We ran DFT (r2SCAN) on the (100) surface of LaMgNaO₆Te (Pc) and found that its specific surface energy is 1.4 J m-2.

We ran DFT (r2SCAN) on a Hᵢ center in Mn₉Fe₁₁Ge₁₂ (manganese iron germanide) (P-62m) and found that its binding energy (BE) of one additional H atom is -0.12 eV, its volume change on inserting one H atom is -0.1 Å³, its change in total magnetization of the cell upon insertion of one H atom is -1.09 Bohr magnetons and its loss of net moment upon insertion of a single hydrogen atom is 1.09 Bohr magnetons.

We ran DFT (r2SCAN) on MgRe₂N₄ (magnesium rhenium nitride) (P2) and found that its density ρ is 9.79 g/cc and its cohesion energy is 5.67 eV/atom.

We ran r²SCANh on ZnHf(BO3)2 (R-3) and found that its calculated band gap Eg is 6.2 eV.

When Cs₂₄Th₁₁TiSe₃₆ (cesium thorium titanium selenide) (Cm) is calculated with HSEsol, the formation energy is -1.7 eV/atom.

When Na3LiO2 (P-1) is calculated with LAK, the density ρ is 2.29 g/cc and the E_compound − E_competing phases is 45 meV per atom.

When the (001) surface of ScSeSi (P4/nmm) is calculated with DFT (r2SCAN), the electron work function is 5.9 eV.

We ran DFT (r2SCAN) on AlBe₁₅CuMg₇Te₃₂Zn₈ (P-42m) and found that its density ρ is 4.87 g/cc, its E_compound − E_competing phases is 43 meV per atom and its cohesion energy is 3.09 eV/atom.

We ran r²SCAN+rVV10 on In2BiTe (R-3m) and found that its modulus of rigidity (G) is 21 GPa and its tensile modulus is 55 GPa.

We ran DFT-LDA on GeNi₂Si (Pmn2₁) and found that its volume per atom is 12 Å³ per atom.

We ran G0W0 with spin-orbit coupling on LiIn₅Se₈ (lithium indium selenide) (R-3m) and found that its calculated band gap Eg is 0.8 eV.

When NaTi₂O₃ (sodium titanium oxide) (P-3m1) is calculated with DFT (r2SCAN), the formation energy is -2.7 eV/atom.